Crystal, Symmetry, Functional, Remark, E_f [eV per atom], expt.
MoHfS4, P-6m2, r2SCAN+D3(BJ), -, -1.27, -
LaSbSc2O6, R32, DFT (PBE), doubtful: it includes the strain energy of another functional's geometry, -2.98, -
CuZnS2, P-4m2, PET-OMat-S (machine-learned potential), -, -0.46, -
Eu3In4Ge, I4/mcm, PBE+U, -, -0.37, -
MoW2O9, Cmmm, DFT (PBE), -, -2.03, -
PbNi2Co2Ge, P3m1, DFT (PBEsol), -, 0.08, -
Al6P3As2Sb, P3m1, DFT (PBEsol), -, -0.40, -
Hf5Si3, P63/mcm, DFT-LDA, -, -0.81, "formation enthalpy -559 kJ/mol, or -0.724 eV/atom (298 K)"
Sn2WHfO8, Pmmm, SCAN, doubtful: it includes the strain energy of another functional's geometry, -2.32, -
ordered Sb2Te0.5Se0.5, P-3m1, r2SCAN+D3(BJ), -, -0.07, -
SnSe, P63/mmc, RPBE, doubtful: it includes the strain energy of another functional's geometry, -0.29, SnSe (Pnma): formation enthalpy -92 kJ/mol (298 K)
TaZrSi2, Pmm2, DFT (PBE), -, -0.36, -
damiaoite (In2Pt), -, DFT (PBEsol), -, -0.48, -
Fe3Ge, Pm-3m, r2SCAN meta-GGA, doubtful: it includes the strain energy of another functional's geometry, -0.06, -
ordered In0.75Ga0.25P, R3m, MACE-MPA-0 (machine-learned potential), -, -0.26, -
Ca2Nb3Co8Ni6, R-3m, DFT (PBE), -, 0.03, -
PbSiSb2, R3m, rVV10, -, 0.27, -
Pd5Eu2Ge4, Cmce, PBE+U, -, -0.68, -
ordered Sn0.25Ge0.25Si0.5O2, R3m, DFT (PBE), -, -2.04, -
hexagonal K3Sb, -, MS2, doubtful: it includes the strain energy of another functional's geometry, -0.42, "formation enthalpy -188 kJ/mol, or -0.487 eV/atom (hexagonal DO18, 298 K)"
LuLaS3, C2/m, DFT (PBEsol), -, -2.02, -
ordered RuGe0.75Si0.25, R3, LAK, -, -0.36, -
rock-salt GeSe, Fm-3m, DFT (PBEsol), -, -0.24, "GeSe (Pnma): formation enthalpy -50.3 kJ/mol, or -0.261 eV/atom (298.15 K, fluorine combustion calorimetry)"
NbBiO4, Cmmm, r2SCAN meta-GGA, -, -2.18, -
AgLi4I5, R-3m, PET-MAD-S 1.6 (machine-learned potential), -, -1.28, -
ordered AlP0.75As0.25, Amm2, r2SCAN+rVV10, -, -0.69, -
Fe7Pd, Cmmm, PET-OMat-S (machine-learned potential), -, 0.04, -
ordered Cd0.5Zn0.5S0.5Se0.5, P3m1, MACE-MPA-0 (machine-learned potential), -, -0.66, -
ordered SrTi0.5Zr0.5S3, P4/mmm, MACE-MPA-0 (machine-learned potential), -, -1.57, -
PbGeSi14, P-42m, DFT (PBE), -, 0.09, -
ε-V4Ag2O11, -, WC, doubtful: it includes the strain energy of another functional's geometry, -1.94, -
NbHfN2, P4/mmm, AM05, doubtful: it includes the strain energy of another functional's geometry, -1.43, -